Calculated properties

We ran r2SCAN on substitutional P on the B site at the P-core 30° Shockley partial in boron phosphide (F-43m) (Burgers vector 1/6⟨112⟩, line along ⟨110⟩, glide plane (111), core structure: glide set, with its core atoms paired along the line, one defect per 12.8 Å of line) (remark: this method missed its lab check in Si) and found that its dislocation binding energy with the Fermi level at the middle of the band gap, positive if attractive, defect charge +2 in the bulk and 0 at the dislocation core is 1.02 eV, its defect–dislocation binding energy for q = +1, positive for attraction is 0.87 eV and its defect–dislocation binding energy for q = 0, positive for attraction is 1.57 eV.

When an In atom (neighbours O at 2.08, 2.11, 2.12, 2.12 and 2.15 Å; nearest metal Zn at 3.05 Å; 4.89 Å from the defect) at an O vacancy holding one H (charge 0; as H on metal; the missing O was bonded to 1 In, 1 Ga and 1 Zn; nearest metals Ga at 1.7 Å, Zn at 2.2 Å, In at 2.6 Å, Zn at 3.1 Å and Zn at 3.5 Å) in InGaZnO4 (amorphous, low density, 5.53 g/cm³) is calculated with HSE06 on r2SCAN geometries (remark: a learned potential made the glass; this form is never the stable one in HSE06), the l = 0 component of the spin population in the atom's PAW augmentation sphere is 0.002 electrons, the p contribution to the atom's net spin in its projector augmented-wave (PAW) sphere is 0.000 electrons and the d-orbital spin population in the atom's PAW sphere is 0.001 electrons.

We ran r2SCAN on cleavage on the (11-21) plane of Si3N4 (P63/m) (β-Si3N4-type structure, cut between atomic planes 0.52 Å apart, with Si outermost on both sides) (remark: on a k-mesh that may miss the band edges) and found that its calculated E_g with the two halves rigidly pulled apart by 0.15 Å is 4.88 eV, its calculated E_g with the two halves rigidly pulled apart by 0.3 Å is 4.54 eV, its calculated E_g with the two halves rigidly pulled apart by 0.45 Å is 4.03 eV, its calculated E_g with the two halves rigidly pulled apart by 0.56 Å is 3.58 eV, its calculated E_g with the two halves rigidly pulled apart by 0.6 Å is 3.40 eV and its calculated E_g with the two halves rigidly pulled apart by 0.8 Å is 2.28 eV.

When the etch reaction MnCl2(s) + 2 CH3OH(g) → Mn(OCH3)2(g) + 2 HCl(g) of bulk solid MnCl2 (R-3m) is calculated with rev-vdW-DF2//r2SCAN+rVV10 (remark: only r2SCAN+rVV10 has a lab check's verdict), the overall reaction energy per removed atom is 3.42 eV.